{"formula": "W2SSe3", "case": "nanosheet, uniaxially strained in-plane by +1%, normal to a shortest lattice vector", "xc": "DFT-PBE", "remark": "doubtful", "EA [eV]": 3.5}
{"formula": "BePO3", "case": "nanosheet", "xc": "DFT-PBE", "EA [eV]": 3.4}
{"formula": "BiSbSeTe2", "case": "sheet, +1% biaxial strain in its plane", "xc": "DFT-PBEsol", "remark": "doubtful", "EA [eV]": 4.6}
{"formula": "GeSb2Se4", "case": "nanosheet, in-plane ε_xx = ε_yy = -2%", "xc": "rev-vdW-DF2", "remark": "doubtful", "EA [eV]": 5.4}
{"formula": "SnBiSbS4", "case": "nanosheet", "xc": "HSE06@PBE", "remark": "doubtful", "EA [eV]": 5.1}
{"formula": "WSSe", "case": "sheet, +1% uniaxial strain along a shortest lattice vector", "xc": "DFT-r2SCAN", "EA [eV]": 3.9}
{"formula": "TlGaSSe", "case": "nanosheet", "xc": "BLYP", "remark": "doubtful", "EA [eV]": 4.9}
{"formula": "CrPSe4", "case": "nanosheet, in-plane ε_xx = ε_yy = +3%", "xc": "DFT-HSE06", "EA [eV]": 4.9}
{"formula": "SrPbPBr", "case": "nanosheet, in the unit cell of SrPbPI", "xc": "PBE+D3", "remark": "doubtful", "EA [eV]": 4.8}
{"formula": "In2TeSe", "case": "nanosheet", "xc": "SCAN", "remark": "doubtful", "EA [eV]": 4.3}
{"formula": "VSSe", "case": "nanosheet, in-plane ε_xx = ε_yy = +1%", "xc": "DFT-PBE", "remark": "doubtful", "EA [eV]": 5.8}
{"formula": "cadmium diiodide", "case": "nanosheet", "xc": "DFT (LDA)", "EA [eV]": 4.0}
{"formula": "WMoS4", "case": "nanosheet, uniaxial strain ε_xx = +1.5%, x ∥ shortest lattice vector", "xc": "DFT-PBE", "EA [eV]": 4.2}
{"formula": "GeBiSbTe4", "case": "nanosheet", "xc": "rev-vdW-DF2", "remark": "doubtful", "EA [eV]": 4.4}
{"formula": "Pb2Si4As3P3", "case": "nanosheet, in the unit cell of Si4Ge2As3P3", "xc": "DFT-PBE", "remark": "doubtful", "EA [eV]": 4.1}
{"formula": "Sn2STe", "case": "nanosheet, in-plane ε_xx = ε_yy = +4%", "xc": "HSE06@PBE", "EA [eV]": 3.5}
{"formula": "Ga2Te2ClI", "case": "sheet, +3% biaxial strain in its plane", "xc": "DFT-PBEsol", "remark": "doubtful", "EA [eV]": 4.6}
{"formula": "yttrium trichloride", "case": "nanosheet", "xc": "rSCAN", "EA [eV]": 3.1}
{"formula": "titanium(III) bromide", "case": "nanosheet, in-plane ε_xx = ε_yy = +1.5%", "xc": "MS2", "EA [eV]": 4.7}
{"formula": "Ga6TeSe2S3", "case": "sheet, +0.8% uniaxial strain along a shortest lattice vector", "xc": "HSE06@PBE", "remark": "doubtful", "EA [eV]": 3.9}
{"formula": "Ge2Bi3SbTe8", "case": "nanosheet, in-plane ε_xx = ε_yy = -1.5%", "xc": "HSE06@PBE", "EA [eV]": 3.7}
{"formula": "PbCl2", "case": "sheet", "xc": "optB88-vdW", "EA [eV]": 4.6}
{"formula": "indium(II) sulfide", "case": "nanosheet", "xc": "DFT-PBE", "EA [eV]": 4.7}
{"formula": "In5GaSe6", "case": "nanosheet, in-plane ε_xx = ε_yy = +2%", "xc": "PBE+rVV10L", "EA [eV]": 4.5}